triclinic Ga₆Al₂N₃As₅ [P1, No. 1], C_{N} center (site 2 of 3), 1/6 substitution by r²SCAN+D3(BJ) -> substitution energy 1.96 eV
monoclinic InAsS [P2₁/m, No. 11], Ge_{In} center, 1/8 substitution by r2SCAN (remark: doubtful: it relaxed to a cell whose proportions differ from the given one's by over 8%) -> computed gap between filled and empty levels 0.000 eV
orthorhombic Ti₅MnPt₆ [Immm, No. 71], (0 0 1) surface, film thickness 5.9 Å by r²SCAN+rVV10 -> density of states within about 0.2 eV of the Fermi level 0.966 states/eV per atom, spin polarisation near the Fermi level 8.93 %, largest spin moment on one atom 4.072 μB
chalcopyrite AGSe [I4̄2d, No. 122], Hg_{Ag} center, 1/10 substitution by PBEsol (remark: doubtful) -> substitution energy 0.67 eV
orthorhombic Tm₂Ni₂Al [Immm, No. 71] by r2SCAN -> density of states within about 0.2 eV of the Fermi level 1.595 states/eV per atom, spin polarisation near the Fermi level -58.73 %, largest spin moment on one atom 1.626 μB
Ta3W3C2N4 [P3m1], V substituting for W (site 2 of 3), 16.7% V by HSE06 -> density of states within about 0.4 eV of the Fermi level 0.139 states/eV per atom
tetragonal V₅RhPt₄ [P4/mmm, No. 123] by r2SCAN -> energy of formation -0.57 eV per atom
tetragonal CaZn₂Si₂ [I4/mmm, No. 139], (1 0 0) surface, film thickness 8.3 Å by HSE06 (remark: doubtful) -> density of states within about 0.2 eV of the Fermi level 0.260 states/eV per atom